Relaxed structures from a DFT study of interstitial H at the coherent twin boundary on (111) in InP (F-43m); a rotation twin

They can include metastable forms, forms that only their symmetry keeps from distorting, and reference structures, such as a clean host or a free molecule. Many lattices were held, and may come from another functional. Learned potentials proposed many of the starting structures, and made any amorphous part.

A periodic cell with the fault and a point defect at one site (1 H, 120 In and 120 P atoms, charge +1), relaxed in r2SCAN:
241
Lattice="12.6145 -7.283 0 0 14.566 0 0 0 34.3467" pbc="T T T"
P 10.484 -3.628 2.534
P 6.337 3.654 2.535
P 2.103 10.886 2.534
P 4.208 -0.005 2.553
P 8.411 -0.001 2.557
P 2.104 3.639 2.552
P 10.515 3.637 2.557
P 0 7.277 2.556
P 4.208 7.278 2.556
P 8.411 7.282 2.557
P 6.306 10.92 2.557
P 0 14.561 2.552
In 12.581 -4.838 3.345
In 4.241 2.444 3.347
In 2.104 13.307 3.344
In 6.313 -1.219 3.404
In 10.512 -1.21 3.414
In 8.417 2.422 3.415
In 12.61 2.419 3.414
In 2.104 6.07 3.404
In 6.31 6.073 3.415
In 10.51 6.064 3.404
In 4.212 9.702 3.414
In 8.404 9.705 3.414
P 12.55 -4.822 5.949
P 2.101 13.273 5.949
P 6.32 -1.222 5.985
P 10.511 -1.216 5.993
P 8.408 2.426 5.994
P 12.612 2.424 5.992
P 4.263 2.459 5.95
P 2.102 6.082 5.985
P 6.306 6.067 5.994
P 10.497 6.06 5.984
P 4.204 9.707 5.992
P 8.407 9.709 5.993
In 2.098 1.206 6.232
In 4.24 -2.439 6.863
In 8.418 -2.435 6.868
In 6.329 1.188 6.865
In 10.51 1.211 6.862
In 8.399 4.848 6.868
In 12.577 4.843 6.863
In 0.01 4.888 6.864
In 4.194 4.885 6.865
In 2.101 8.506 6.868
In 6.306 8.494 6.862
In 10.486 8.47 6.865
H 2.135 1.268 8.397
P 4.215 -2.434 9.441
P 8.407 -2.425 9.446
P 12.612 -2.414 9.442
P 6.315 1.211 9.444
P 10.51 1.216 9.442
P 12.602 4.85 9.442
P 4.204 4.868 9.444
P 8.409 4.857 9.446
P 2.101 8.497 9.446
P 6.306 8.498 9.442
P 10.5 8.493 9.443
P 2.104 1.222 9.817
In 6.31 -1.214 10.321
In 10.502 -1.205 10.312
In 8.417 2.432 10.312
In 12.611 2.419 10.312
In 2.101 6.075 10.322
In 6.313 6.077 10.312
In 10.506 6.069 10.322
In 4.205 9.701 10.312
In 8.398 9.716 10.312
In 12.518 -4.797 10.376
In 4.3 2.486 10.386
In 2.102 13.245 10.366
P 8.408 -4.852 12.881
P 12.598 -4.843 12.929
P 6.309 -1.213 12.886
P 10.51 -1.211 12.881
P 4.221 2.441 12.937
P 8.409 2.431 12.882
P 2.101 6.076 12.886
P 6.307 6.073 12.882
P 10.508 6.07 12.886
P -0.001 9.713 12.881
P 4.203 9.713 12.881
P 2.101 13.34 12.921
In 8.41 0.006 13.748
In 12.609 0.004 13.748
In 10.512 3.641 13.748
In 4.207 7.287 13.748
In 8.406 7.289 13.748
In 6.305 10.924 13.748
In 10.491 -3.627 13.772
In 4.213 -0.004 13.76
In 2.101 3.656 13.761
In 6.328 3.657 13.776
In 12.604 7.28 13.759
In 2.101 10.908 13.769
P 12.613 -7.282 16.325
P 6.306 -3.64 16.316
P 10.505 -3.635 16.334
P 4.205 0.001 16.326
P 8.409 0.003 16.316
P 12.613 0.002 16.316
P 2.101 3.645 16.327
P 6.314 3.648 16.337
P 10.512 3.643 16.316
P 4.205 7.285 16.316
P 8.409 7.286 16.316
P 2.102 10.92 16.332
In 10.509 -6.067 17.182
In 4.205 -2.429 17.182
In 8.402 -2.422 17.185
In 12.612 -2.423 17.183
In 2.102 1.216 17.181
In 6.309 1.216 17.182
In 10.511 1.216 17.178
In 4.205 4.86 17.183
In 8.417 4.862 17.187
In 12.613 4.855 17.182
In 2.101 8.492 17.184
In 6.307 8.499 17.178
P 10.513 1.214 19.748
P 6.308 8.497 19.748
P 10.512 -6.069 19.751
P 4.206 -2.428 19.751
P 8.408 -2.426 19.753
P 2.103 1.214 19.75
P 6.309 1.213 19.751
P 0 4.856 19.751
P 4.206 4.856 19.751
P 8.413 4.857 19.755
P 2.103 8.494 19.752
P 0 12.138 19.751
In 8.41 -4.855 20.606
In 2.103 -1.215 20.606
In 6.306 -1.213 20.61
In 10.512 -1.213 20.607
In 0 2.428 20.606
In 4.206 2.428 20.606
In 8.411 2.427 20.607
In 2.103 6.068 20.61
In 6.308 6.07 20.607
In 10.515 6.07 20.61
In 0 9.71 20.606
In 4.206 9.709 20.606
P 8.412 -4.858 23.177
P 2.105 -1.217 23.177
P 6.309 -1.216 23.18
P 10.515 -1.216 23.177
P 0.003 2.425 23.177
P 4.208 2.425 23.177
P 8.413 2.425 23.177
P 2.105 6.066 23.18
P 6.31 6.067 23.177
P 10.516 6.067 23.18
P 0.003 9.708 23.177
P 4.208 9.707 23.177
In 10.515 -3.644 24.036
In 0.004 -0.002 24.036
In 4.207 -0.003 24.036
In 8.413 -0.003 24.036
In 2.105 3.638 24.036
In 6.31 3.639 24.036
In 10.515 3.638 24.036
In 0.002 7.28 24.036
In 4.208 7.28 24.036
In 8.412 7.28 24.036
In 2.105 10.921 24.036
In 6.31 10.921 24.036
P 10.517 -3.647 26.616
P 0.006 -0.005 26.616
P 4.209 -0.005 26.616
P 8.415 -0.005 26.616
P 2.108 3.635 26.616
P 6.312 3.636 26.617
P 10.517 3.635 26.616
P 0.005 7.278 26.616
P 4.21 7.278 26.616
P 8.415 7.278 26.616
P 2.108 10.919 26.616
P 6.312 10.919 26.616
In 6.312 -1.219 27.463
In 10.517 -1.219 27.466
In 0.005 2.422 27.467
In 4.21 2.422 27.467
In 8.415 2.422 27.466
In 2.108 6.063 27.463
In 6.313 6.064 27.467
In 10.518 6.064 27.463
In 0.005 9.705 27.467
In 4.21 9.705 27.466
In 8.415 9.705 27.466
In 2.108 13.346 27.467
P 6.31 -1.219 30.039
P 10.517 -1.22 30.042
P 0.005 2.422 30.043
P 4.21 2.422 30.043
P 8.415 2.422 30.042
P 2.108 6.061 30.038
P 6.313 6.064 30.043
P 10.519 6.064 30.039
P 0.005 9.704 30.043
P 4.21 9.704 30.042
P 8.414 9.705 30.042
P 2.107 13.346 30.043
In 8.412 -2.432 30.887
In 2.108 1.208 30.891
In 6.313 1.207 30.89
In 10.517 1.208 30.892
In 0.005 4.85 30.89
In 4.21 4.85 30.89
In 8.417 4.851 30.888
In 2.108 8.487 30.887
In 6.312 8.491 30.892
In 10.517 8.49 30.89
In 0.004 12.132 30.89
In 4.21 12.132 30.89
P 8.405 -2.428 33.465
P 2.106 1.208 33.471
P 6.312 1.208 33.47
P 10.516 1.208 33.472
P 0.003 4.851 33.469
P 4.209 4.851 33.469
P 8.421 4.854 33.466
P 2.107 8.481 33.465
P 6.311 8.491 33.472
P 10.514 8.491 33.469
P 0.003 12.131 33.47
P 4.209 12.131 33.47
In 10.508 -3.642 34.301
In 4.21 -0.006 34.314
In 8.414 -0.004 34.322
In 2.106 3.638 34.314
In 6.319 3.641 34.301
In 10.517 3.634 34.322
In 0.002 7.277 34.322
In 4.211 7.277 34.322
In 8.412 7.279 34.322
In 2.106 10.909 34.301
In 6.31 10.918 34.322
In 0.002 14.56 34.314

A periodic cell with the fault and a point defect at one site (1 H, 120 In and 120 P atoms, charge +1), relaxed in r2SCAN:
241
Lattice="12.6145 -7.283 0 0 14.566 0 0 0 34.3467" pbc="T T T"
P 4.212 -0.041 2.538
P 2.12 3.631 2.546
P 6.344 3.653 2.538
P 10.533 -3.653 2.564
P 8.433 -0.015 2.552
P 10.529 3.637 2.558
P 0.018 7.268 2.565
P 4.212 7.281 2.56
P 8.421 7.277 2.558
P 2.112 10.915 2.558
P 6.319 10.909 2.558
P 0.003 14.558 2.56
In 4.255 2.397 3.288
In 8.426 -4.862 3.41
In 6.329 -1.226 3.378
In 10.533 -1.228 3.418
In 0.02 2.414 3.423
In 8.43 2.412 3.377
In 2.123 6.058 3.424
In 6.314 6.078 3.409
In 10.517 6.062 3.419
In 0.012 9.697 3.41
In 4.212 9.708 3.419
In 2.096 13.339 3.409
H 2.85 3.224 5.438
P 4.005 2.544 5.918
P 12.606 -4.867 6.007
P 6.287 -1.252 5.97
P 10.519 -1.22 5.997
P 12.609 2.434 5.988
P 8.431 2.462 5.969
P 2.11 6.081 6.009
P 6.337 6.091 5.99
P 10.513 6.074 5.998
P 4.2 9.706 5.998
P 8.401 9.71 5.988
P 2.097 13.316 5.99
In 8.429 -2.445 6.867
In 2.022 1.124 6.931
In 10.536 1.204 6.866
In 0.012 4.849 6.876
In 12.599 4.849 6.875
In 8.419 4.885 6.893
In 4.247 4.97 6.934
In 2.09 8.507 6.868
In 6.304 8.514 6.876
In 10.496 8.502 6.868
In 4.182 12.115 6.893
In 6.607 1.039 6.981
P 8.405 -2.424 9.444
P 10.504 1.214 9.443
P 2.093 8.503 9.446
P 10.5 8.498 9.446
P 12.61 -2.427 9.452
P 2.082 1.201 9.485
P 6.293 1.22 9.483
P 4.205 4.877 9.488
P 8.406 4.862 9.463
P 12.607 4.856 9.452
P 6.301 8.501 9.452
P 4.195 12.135 9.463
In 12.589 -4.849 10.324
In 6.3 -1.237 10.329
In 10.507 -1.213 10.314
In 4.167 2.448 10.317
In 8.424 2.443 10.329
In 12.607 2.43 10.315
In 2.082 6.085 10.324
In 6.316 6.085 10.34
In 10.513 6.076 10.321
In 4.196 9.704 10.321
In 8.403 9.713 10.316
In 2.091 13.334 10.339
P 8.408 -4.851 12.883
P 12.61 -4.855 12.889
P 6.306 -1.213 12.89
P 10.511 -1.213 12.881
P 4.205 2.427 12.881
P 8.407 2.427 12.89
P 12.61 2.427 12.883
P 2.1 6.072 12.889
P 6.309 6.075 12.901
P 10.51 6.071 12.887
P 4.201 9.711 12.887
P 2.097 13.348 12.9
In 10.509 -3.638 13.75
In 4.2 -0.001 13.749
In 8.412 -0.002 13.75
In 2.099 3.643 13.745
In 6.305 3.645 13.75
In 10.513 3.644 13.749
In 6.305 10.922 13.75
In 12.61 0.001 13.75
In 4.201 7.286 13.753
In 8.413 7.29 13.754
In 12.609 7.285 13.754
In 2.097 10.918 13.754
P 6.307 -3.641 16.317
P 10.512 -3.64 16.318
P -0.001 0.001 16.321
P 4.205 0.001 16.317
P 8.41 0 16.317
P 2.104 3.641 16.314
P 6.307 3.641 16.317
P 10.511 3.641 16.317
P -0.001 7.283 16.318
P 4.205 7.284 16.321
P 8.411 7.286 16.321
P 2.101 10.923 16.321
In 10.513 -6.067 17.18
In 4.204 -2.427 17.176
In 8.41 -2.427 17.178
In 2.102 1.214 17.177
In 6.308 1.214 17.178
In 10.512 1.214 17.178
In 0.001 4.855 17.175
In 4.205 4.855 17.177
In 8.409 4.856 17.176
In 2.102 8.496 17.18
In 6.307 8.498 17.178
In -0.001 12.138 17.178
P 10.514 -6.069 19.75
P 4.207 -2.427 19.746
P 8.411 -2.428 19.748
P 2.105 1.214 19.747
P 6.309 1.214 19.747
P 10.514 1.214 19.748
P 0.003 4.855 19.746
P 4.207 4.855 19.747
P 8.411 4.855 19.746
P 2.104 8.496 19.75
P 6.309 8.497 19.748
P 0.002 12.138 19.748
In 8.412 -4.855 20.605
In 2.105 -1.214 20.604
In 6.309 -1.214 20.604
In 10.515 -1.214 20.603
In 0.003 2.428 20.605
In 4.207 2.427 20.605
In 8.412 2.427 20.604
In 2.105 6.068 20.605
In 6.309 6.069 20.604
In 10.513 6.069 20.604
In 0.002 9.71 20.605
In 4.207 9.711 20.604
P 8.413 -4.857 23.176
P 2.106 -1.216 23.176
P 6.31 -1.216 23.176
P 10.516 -1.216 23.175
P 0.003 2.427 23.176
P 4.208 2.426 23.176
P 8.413 2.426 23.176
P 2.106 6.067 23.176
P 6.311 6.067 23.175
P 10.515 6.067 23.176
P 0.003 9.709 23.176
P 4.208 9.709 23.176
In 6.31 -3.643 24.035
In 10.515 -3.643 24.035
In 0.003 -0.002 24.033
In 4.208 -0.002 24.035
In 8.413 -0.002 24.034
In 2.106 3.639 24.035
In 6.311 3.64 24.035
In 10.515 3.64 24.035
In 0.003 7.281 24.035
In 4.208 7.281 24.033
In 8.413 7.281 24.035
In 2.106 10.922 24.035
P 10.516 -3.645 26.616
P 0.006 -0.003 26.614
P 4.21 -0.004 26.616
P 8.414 -0.004 26.615
P 2.107 3.638 26.616
P 6.313 3.637 26.616
P 10.517 3.638 26.616
P 0.005 7.279 26.616
P 4.21 7.279 26.614
P 8.415 7.279 26.616
P 2.107 10.921 26.616
P 6.312 10.92 26.616
In 8.415 -4.859 27.467
In 2.108 -1.218 27.465
In 6.313 -1.218 27.466
In 10.516 -1.217 27.466
In 0.005 2.424 27.466
In 4.21 2.424 27.467
In 8.416 2.424 27.466
In 2.108 6.065 27.465
In 6.312 6.065 27.465
In 10.518 6.066 27.465
In 0.005 9.707 27.467
In 4.21 9.706 27.465
P 6.314 -1.22 30.043
P 10.516 -1.218 30.042
P 0.005 2.423 30.042
P 4.21 2.422 30.044
P 8.417 2.422 30.043
P 2.107 6.064 30.042
P 6.313 6.064 30.042
P 10.52 6.065 30.042
P 0.006 9.706 30.044
P 4.21 9.702 30.042
P 8.415 9.704 30.044
P 2.109 13.347 30.042
In 10.518 -6.074 30.894
In 8.416 -2.435 30.894
In 2.107 1.208 30.891
In 6.314 1.209 30.89
In 10.52 1.209 30.894
In 0.004 4.851 30.888
In 4.21 4.851 30.891
In 8.418 4.852 30.887
In 2.108 8.491 30.894
In 6.313 8.491 30.894
In 0.007 12.134 30.893
In 4.211 12.13 30.887
P 10.52 -6.075 33.474
P 8.419 -2.438 33.475
P 2.107 1.209 33.471
P 6.316 1.206 33.471
P 10.524 1.208 33.475
P 0.001 4.852 33.467
P 4.209 4.851 33.471
P 8.424 4.853 33.467
P 2.109 8.489 33.475
P 6.315 8.489 33.474
P 0.009 12.132 33.474
P 4.212 12.124 33.466
In 10.522 -3.65 34.329
In 4.21 -0.014 34.299
In 8.422 -0.009 34.313
In 2.101 3.641 34.312
In 6.32 3.641 34.298
In 10.522 3.636 34.321
In 0.01 7.275 34.329
In 4.213 7.278 34.324
In 8.419 7.278 34.324
In 2.109 10.916 34.324
In 6.315 10.916 34.322
In 0.007 14.559 34.324

A periodic cell with the fault and a point defect at one site (1 H, 120 In and 120 P atoms, charge +1), relaxed in r2SCAN:
241
Lattice="12.6145 -7.283 0 0 14.566 0 0 0 34.3467" pbc="T T T"
In 10.504 -3.637 0.012
In 4.324 -0.07 0
In 8.431 -0.008 0.01
In 12.612 0.024 0.01
In 6.316 3.646 0.013
In 10.494 3.629 0.01
In 2.102 3.784 -0.003
In 12.497 7.214 0
In 4.209 7.306 0.01
In 8.39 7.274 0.01
In 2.103 10.915 0.012
In 6.326 10.911 0.01
H 2.103 1.235 0.803
P 6.31 -3.641 2.577
P 10.51 -3.64 2.575
P 4.223 -0.01 2.569
P 8.411 -0.001 2.577
P 6.31 3.644 2.576
P 10.51 3.641 2.577
P 2.102 3.662 2.566
P 0.001 7.285 2.577
P 4.204 7.286 2.577
P 8.408 7.281 2.577
P 12.597 7.273 2.569
P 2.103 10.921 2.575
In 2.103 -1.215 3.423
In 10.514 -1.211 3.44
In -0.001 2.429 3.423
In 4.206 2.429 3.422
In 8.411 2.425 3.44
In 12.612 2.428 3.44
In 6.306 6.072 3.44
In 4.208 9.712 3.44
In 8.409 9.708 3.44
In 6.318 -1.219 3.454
In 2.103 6.08 3.453
In 10.503 6.064 3.454
P 8.41 -4.855 6.007
P 2.102 -1.211 5.994
P 6.31 -1.215 6.016
P 10.513 -1.213 6.007
P 0.002 2.427 5.993
P 4.202 2.427 5.993
P 8.409 2.428 6.007
P 2.102 6.073 6.015
P 6.306 6.069 6.007
P 10.509 6.068 6.016
P -0.001 9.712 6.007
P 4.205 9.712 6.007
In 10.514 -6.066 6.869
In 4.202 -2.426 6.869
In 8.413 -2.429 6.876
In 2.102 1.214 6.866
In 6.304 1.216 6.869
In 10.512 1.215 6.872
In -0.001 4.853 6.869
In 4.205 4.853 6.869
In 8.406 4.854 6.875
In 2.102 8.501 6.875
In 6.307 8.497 6.873
In 0.003 12.14 6.869
P 10.512 -6.068 9.445
P 4.203 -2.426 9.446
P 2.101 1.214 9.443
P 6.305 1.216 9.445
P 10.511 1.215 9.448
P -0.001 4.855 9.445
P 4.204 4.854 9.445
P 6.306 8.498 9.448
P 0.001 12.14 9.445
P 8.409 -2.427 9.451
P 8.408 4.856 9.45
P 2.101 8.498 9.45
In 8.41 -4.856 10.305
In 2.101 -1.212 10.304
In 6.305 -1.212 10.302
In 10.512 -1.213 10.305
In 0 2.428 10.304
In 4.203 2.428 10.304
In 8.408 2.427 10.304
In 12.613 2.429 10.304
In 2.101 6.069 10.302
In 6.305 6.07 10.304
In 10.512 6.07 10.302
In 4.204 9.712 10.305
P 8.409 -4.855 12.876
P 2.101 -1.212 12.876
P 6.306 -1.213 12.874
P 10.512 -1.213 12.876
P -0.001 2.428 12.875
P 4.203 2.428 12.876
P 8.408 2.428 12.876
P 2.102 6.07 12.874
P 6.306 6.07 12.876
P 10.511 6.07 12.874
P -0.001 9.712 12.876
P 4.204 9.712 12.876
In 12.613 -7.282 13.731
In 6.306 -3.64 13.731
In 10.511 -3.641 13.731
In 4.204 0.001 13.731
In 8.408 0 13.731
In 2.101 3.642 13.731
In 6.306 3.642 13.731
In 10.511 3.643 13.73
In -0.001 7.284 13.731
In 4.203 7.284 13.731
In 8.409 7.283 13.731
In 2.101 10.926 13.731
P 6.306 -3.639 16.306
P 10.511 -3.64 16.306
P -0.001 0.002 16.306
P 4.204 0.002 16.306
P 8.408 0.002 16.306
P 2.101 3.643 16.306
P 6.306 3.643 16.306
P 10.511 3.644 16.305
P -0.001 7.284 16.305
P 4.204 7.284 16.306
P 8.409 7.285 16.306
P 2.101 10.926 16.306
In 10.511 -6.067 17.159
In 4.203 -2.426 17.16
In 8.408 -2.426 17.159
In 12.613 -2.426 17.159
In 2.101 1.215 17.16
In 6.306 1.216 17.159
In 10.511 1.216 17.158
In 4.203 4.856 17.16
In 8.409 4.857 17.159
In 2.101 8.498 17.159
In 6.306 8.499 17.158
In -0.001 12.14 17.159
P 10.511 -6.067 19.737
P 4.203 -2.425 19.738
P 8.407 -2.425 19.737
P 12.613 -2.426 19.737
P 2.101 1.216 19.738
P 6.305 1.216 19.737
P 10.511 1.216 19.736
P 4.203 4.857 19.737
P 8.41 4.858 19.737
P 2.101 8.497 19.737
P 6.306 8.499 19.736
P -0.001 12.141 19.737
In 8.408 -4.853 20.586
In 12.613 -4.853 20.589
In 2.101 -1.212 20.589
In 6.304 -1.211 20.589
In 10.51 -1.212 20.586
In 4.203 2.43 20.589
In 8.408 2.43 20.586
In 2.101 6.07 20.589
In 6.306 6.071 20.586
In 10.512 6.072 20.589
In -0.001 9.712 20.586
In 4.203 9.712 20.586
P 8.409 -4.853 23.165
P 2.101 -1.211 23.17
P 6.305 -1.211 23.168
P 10.51 -1.212 23.165
P -0.001 2.429 23.17
P 4.203 2.429 23.17
P 8.409 2.43 23.165
P 2.101 6.069 23.169
P 6.306 6.071 23.165
P 10.512 6.072 23.169
P -0.001 9.713 23.165
P 4.203 9.712 23.165
In 6.306 -3.64 24.018
In 10.51 -3.639 24.018
In -0.001 0.002 24.024
In 4.203 0.002 24.024
In 8.409 0.002 24.018
In 12.613 0.002 24.018
In 2.101 3.643 24.024
In 6.306 3.644 24.017
In 10.511 3.643 24.018
In 4.204 7.285 24.018
In 8.408 7.285 24.018
In 2.101 10.926 24.018
P 6.306 -3.641 26.605
P 10.503 -3.635 26.608
P -0.001 0.001 26.618
P 4.204 0.002 26.618
P 8.41 0.003 26.605
P 12.613 0.002 26.604
P 2.102 3.643 26.618
P 6.316 3.648 26.608
P 10.512 3.642 26.605
P 4.205 7.285 26.605
P 8.409 7.286 26.605
P 2.102 10.917 26.609
In 12.602 -4.847 27.442
In 4.217 2.437 27.441
In 2.102 13.34 27.443
In 6.313 -1.216 27.453
In 10.512 -1.206 27.459
In 8.414 2.427 27.459
In 12.61 2.426 27.459
In 2.102 6.078 27.453
In 6.307 6.077 27.459
In 10.505 6.067 27.453
In 4.21 9.709 27.459
In 8.404 9.71 27.459
P 8.406 -4.853 30.036
P 6.321 -1.22 30.033
P 10.508 -1.209 30.036
P 8.414 2.431 30.036
P 2.103 6.087 30.032
P 6.311 6.074 30.036
P 10.498 6.062 30.032
P -0.001 9.708 30.036
P 4.206 9.707 30.036
P 12.571 -4.829 30.053
P 4.249 2.455 30.053
P 2.103 13.306 30.055
In 2.104 1.218 30.531
In 4.244 -2.443 30.905
In 8.42 -2.432 30.908
In 6.342 1.19 30.906
In 10.512 1.216 30.903
In 12.576 4.84 30.905
In 0.004 4.9 30.904
In 4.201 4.9 30.904
In 8.4 4.851 30.908
In 2.102 8.51 30.908
In 6.308 8.499 30.904
In 10.478 8.473 30.906
P 8.411 -2.427 33.48
P 12.585 -2.4 33.472
P 6.343 1.224 33.473
P 10.512 1.215 33.477
P 12.606 4.818 33.473
P 4.234 4.883 33.472
P 8.409 4.855 33.48
P 2.103 8.498 33.48
P 6.308 8.497 33.477
P 10.476 8.507 33.473
P 4.215 12.101 33.473
P 2.103 1.213 33.726

A periodic cell with the fault and a point defect at one site (1 H, 120 In and 120 P atoms, charge +1), relaxed in r2SCAN:
241
Lattice="12.6145 -7.283 0 0 14.566 0 0 0 34.3467" pbc="T T T"
P 4.206 -0.051 2.523
P 4.206 7.298 2.547
P 10.515 -3.645 2.557
P 8.417 -0.004 2.562
P 2.095 3.64 2.554
P 6.318 3.64 2.554
P 10.513 3.639 2.557
P 0.001 7.275 2.559
P 8.412 7.274 2.559
P 12.61 7.279 2.561
P 2.101 10.915 2.554
P 6.312 10.914 2.553
In 4.207 2.389 3.284
In 12.609 -4.863 3.413
In 6.321 -1.228 3.405
In 10.517 -1.222 3.419
In 8.419 2.42 3.414
In 2.118 6.075 3.382
In 6.295 6.074 3.382
In 10.511 6.061 3.419
In -0.001 9.705 3.404
In 4.207 9.722 3.419
In 8.414 9.705 3.404
In 2.092 13.339 3.406
P 4.207 2.074 5.867
P 8.443 -4.846 5.982
P 12.607 -4.847 5.994
P 6.324 -1.266 5.985
P 10.523 -1.213 5.998
P 8.416 2.435 5.994
P 12.584 2.439 5.982
P 2.043 6.118 5.977
P 6.368 6.119 5.976
P 10.503 6.068 5.998
P 4.205 9.706 5.998
P 2.09 13.308 5.986
H 4.242 3.42 6.316
In 8.435 -2.437 6.87
In 12.598 -2.436 6.905
In 2.008 1.136 6.889
In 6.401 1.128 6.884
In 10.51 1.208 6.874
In 8.427 4.846 6.905
In 12.595 4.848 6.87
In 10.515 8.489 6.874
In 2.064 8.56 6.867
In 6.345 8.562 6.867
In 4.205 12.13 6.873
In 4.205 5.45 7.076
P 4.206 -2.421 9.448
P 8.413 -2.423 9.448
P 6.322 1.212 9.448
P 2.101 8.51 9.446
P 6.311 8.51 9.447
P -0.001 12.143 9.447
P 10.512 -6.066 9.45
P 2.09 1.213 9.452
P 10.515 1.217 9.45
P 0 4.859 9.472
P 4.205 4.891 9.532
P 8.411 4.859 9.472
In 12.605 -4.853 10.328
In 8.415 -4.846 10.318
In 6.31 -1.22 10.318
In 10.505 -1.206 10.322
In 4.207 2.399 10.289
In 8.421 2.429 10.326
In 12.611 2.437 10.319
In 10.52 6.077 10.322
In 4.206 9.72 10.316
In 2.101 13.345 10.318
In 2.069 6.103 10.359
In 6.341 6.102 10.358
P 8.411 -4.847 12.885
P 2.104 -1.207 12.884
P 6.308 -1.207 12.884
P 10.512 -1.207 12.888
P -0.001 2.431 12.891
P 4.206 2.442 12.859
P 8.412 2.431 12.89
P 2.098 6.084 12.913
P 6.314 6.084 12.913
P 10.514 6.075 12.888
P 0 9.719 12.886
P 4.205 9.719 12.882
In 6.307 -3.635 13.748
In 4.206 0.012 13.738
In 2.102 3.645 13.745
In 6.309 3.645 13.745
In 2.103 10.932 13.748
In 10.511 -3.634 13.751
In 0.001 0.003 13.752
In 8.409 0.003 13.752
In 12.604 0.014 13.761
In 10.513 3.649 13.75
In 4.205 7.299 13.759
In 8.421 7.297 13.761
P 6.308 -3.635 16.316
P 10.513 -3.636 16.319
P 0.001 0.005 16.32
P 4.205 0.01 16.307
P 8.409 0.005 16.319
P 12.612 0.008 16.326
P 2.105 3.646 16.313
P 6.306 3.646 16.313
P 10.512 3.647 16.318
P 4.205 7.291 16.325
P 8.412 7.291 16.326
P 2.103 10.932 16.316
In 10.515 -6.062 17.182
In 4.205 -2.419 17.172
In 8.41 -2.423 17.178
In 2.104 1.219 17.176
In 6.306 1.219 17.176
In 10.509 1.22 17.182
In 0.002 4.86 17.176
In 4.205 4.861 17.177
In 8.409 4.86 17.176
In 2.102 8.506 17.18
In 6.308 8.505 17.181
In 0 12.143 17.178
P 4.205 -2.422 19.743
P 8.41 -2.424 19.748
P 2.104 1.218 19.746
P 6.307 1.218 19.746
P 0.002 4.859 19.746
P 4.205 4.859 19.747
P 8.409 4.859 19.746
P 2.103 8.502 19.75
P 6.308 8.502 19.75
P 0.001 12.142 19.748
P 10.514 -6.065 19.751
P 10.511 1.218 19.751
In 8.411 -4.852 20.606
In 2.103 -1.21 20.603
In 6.307 -1.21 20.603
In 10.513 -1.211 20.604
In 0.002 2.432 20.605
In 4.205 2.431 20.604
In 8.409 2.432 20.605
In 2.103 6.073 20.604
In 6.308 6.073 20.604
In 10.512 6.072 20.604
In 0 9.714 20.606
In 4.205 9.717 20.603
P 8.41 -4.851 23.177
P 2.103 -1.209 23.175
P 6.307 -1.209 23.175
P 10.513 -1.21 23.175
P 0.001 2.432 23.176
P 4.205 2.432 23.176
P 8.409 2.432 23.176
P 2.102 6.073 23.175
P 6.308 6.073 23.175
P 10.512 6.073 23.175
P -0.001 9.715 23.177
P 4.205 9.716 23.175
In 6.308 -3.637 24.034
In 10.512 -3.637 24.035
In 0 0.004 24.034
In 4.205 0.004 24.034
In 8.41 0.004 24.033
In 2.103 3.645 24.035
In 6.307 3.645 24.035
In 10.511 3.646 24.035
In 0 7.287 24.035
In 4.205 7.287 24.031
In 8.41 7.287 24.035
In 2.102 10.929 24.034
P 6.309 -3.638 26.615
P 10.514 -3.638 26.616
P 0.001 0.003 26.615
P 4.206 0.003 26.616
P 8.411 0.003 26.614
P 2.104 3.644 26.616
P 6.308 3.644 26.616
P 10.513 3.645 26.616
P 0.001 7.286 26.616
P 4.206 7.284 26.612
P 8.411 7.286 26.616
P 2.103 10.928 26.615
In 8.412 -4.852 27.466
In 2.103 -1.211 27.465
In 6.309 -1.211 27.465
In 10.513 -1.21 27.466
In 0.001 2.43 27.466
In 4.206 2.43 27.467
In 8.412 2.43 27.465
In 2.104 6.072 27.465
In 6.308 6.071 27.465
In 10.514 6.073 27.466
In 0.001 9.714 27.466
In 4.206 9.711 27.461
P 8.413 -4.853 30.043
P 2.104 -1.213 30.042
P 6.31 -1.213 30.042
P 10.513 -1.212 30.043
P 0.001 2.428 30.043
P 4.207 2.427 30.044
P 8.413 2.428 30.042
P 2.104 6.069 30.042
P 6.309 6.069 30.042
P 10.514 6.071 30.043
P 0.001 9.713 30.043
P 4.207 9.705 30.036
In 10.514 -6.069 30.894
In 8.412 -2.426 30.894
In 2.103 1.214 30.892
In 6.311 1.214 30.892
In 10.515 1.215 30.894
In 0.001 4.856 30.889
In 4.207 4.855 30.891
In 8.412 4.856 30.889
In 2.103 8.497 30.889
In 6.311 8.497 30.889
In 0.002 12.14 30.894
In 4.207 12.133 30.88
P 10.514 -6.07 33.474
P 8.412 -2.429 33.474
P 2.103 1.21 33.473
P 6.311 1.21 33.473
P 10.515 1.212 33.474
P -0.001 4.854 33.469
P 4.207 4.853 33.473
P 8.415 4.854 33.469
P 2.101 8.494 33.469
P 6.313 8.493 33.469
P 0.002 12.137 33.474
P 4.207 12.12 33.456
In 10.514 -3.643 34.323
In 4.207 -0.021 34.293
In 8.414 -0.002 34.325
In 2.1 3.641 34.313
In 6.313 3.641 34.313
In 10.515 3.64 34.322
In 0.002 7.279 34.322
In 4.207 7.285 34.309
In 8.414 7.279 34.322
In 2.104 10.92 34.319
In 6.311 10.919 34.319
In 0 14.564 34.325
